First-principles data

Zn3(PO4)2·8H2O (#12) / HSE06 / calculated minimum direct band gap 6.34 eV / bandgap calculated with spin–orbit coupling (SOC) 6.19 eV